First-principles data

CdZnSn2Sb4 (I-4) by PBE -> calculated HOMO-LUMO energy gap ΔEHL 0.031 eV
Bi2TeSe (P3m1, no. 156), point defect Sn_Bi (site 6 of 6), Sn doping level: 16.7% by LDA -> calculated HOMO-LUMO energy gap ΔEHL 0.000 eV
GaSb-I, point defect Pb_Ga, sublattice concentration 1/27 by PBE -> calculated HOMO-LUMO energy gap ΔEHL 0.000 eV
In3GaP4 (R3m, no. 160), point defect Ge_Ga, sublattice concentration 1/4 by PBEsol+D3 -> calculated HOMO-LUMO energy gap ΔEHL 0.000 eV
Hg4STe3 (I-42m, no. 121) by LDA -> calculated HOMO-LUMO energy gap ΔEHL 0.024 eV
In2Ga2Se3Te (P3m1, no. 156) by LDA -> calculated HOMO-LUMO energy gap ΔEHL 0.035 eV
CdAs2 (I4122), Ge substituting for As, under +1% of biaxial strain in the (001) plane, 6.25% Ge by PBEsol -> calculated HOMO-LUMO energy gap ΔEHL 0.000 eV
SnGe (P3m1, no. 156), point defect In_Sn (site 2 of 4), biaxial ε∥ = +1% on (0001), 6.25% In by HSE06 -> calculated HOMO-LUMO energy gap ΔEHL 0.000 eV
Ga2NP (P3m1, no. 156), point defect O_N (site 1 of 2), sublattice concentration 1/8 by r2SCAN -> calculated HOMO-LUMO energy gap ΔEHL 0.000 eV
CuPt-ordered InGaP2 (R3m, no. 160), point defect Pb_Ga, +1.5% biaxial strain in the (0001) plane (cubic {111}), 25% Pb substitution by r2SCAN+D3(BJ) -> calculated HOMO-LUMO energy gap ΔEHL 0.000 eV
InGaSb2 (P3m1, no. 156) by PBEsol+D3(BJ) -> calculated HOMO-LUMO energy gap ΔEHL 0.000 eV
SnSi3Ge4 (C2), In substituting for Si (site 2 of 3), 1 in 12 by PBEsol -> calculated HOMO-LUMO energy gap ΔEHL 0.000 eV, calculated largest spacing between adjacent energy levels near the Fermi level 0.209 eV